Simulation summary

HfPt3Se5Te3 in P3m1, neutral Se vacancy (site 2 of 5), 36-atom cell | rVV10 | D(E) averaged from about 0.4 eV below to about 0.4 eV above E_F: 0.377 states/eV per atom